First-principles data

With HSE06 at r²SCAN's lattice, we obtain for substitutional Sn complexed with interstitial C in diamond cubic Si (Fd3̄m, #227) (charge 0, Cs symmetry, local vibrational mode: the 3rd highest of 3, mostly of atoms other than the defect's C) a harmonic wavenumber for a supercell of 64 lattice sites with single-k-point sampling of 545 1/cm.